Simulation summary

* La₂Rh₃Ir in R-3m: r²SCAN worst-axis resistivity scaling figure of merit ρ0 × λ 20.0 ×10⁻¹⁶ Ω m²